- cubic SrSnO3 [Pm-3m]: PBE+D3(BJ) polycrystalline P-wave velocity 6.476 km/s, shear sound speed (polycrystalline) 3.865 km/s, elastic-constant Debye temperature T_D 529.6 K